Simulation summary

alpha-Al2O3, Ge_Al–Y_Al pair, charge 0, spin 1/2, about C3 symmetry, nucleus: Al with 6 O at 1.83 to 2.00 Å, 3.6 Å from the atom with the most spin, mean of 3 alike
functional: r2SCAN on HSE06 geometries
remark: this charge is never the stable one
²⁷Al nuclear quadrupole coupling constant (NQCC): 3.00 MHz
N↑ − N↓ in the atom's Voronoi cell: 0.003 electrons

AlN, Sc_Al–V_N pair, charge -1, spin 1, about Cs symmetry, nucleus: Al with 3 N at 1.92 to 1.94 Å, 2.87 Å from the atom with the most spin, mean of 2 alike
functional: DD-PBE0 on HSE06 geometries
²⁷Al nuclear quadrupole coupling constant (NQCC): -3.27 MHz
N↑ − N↓ in the atom's Voronoi cell: 0.242 electrons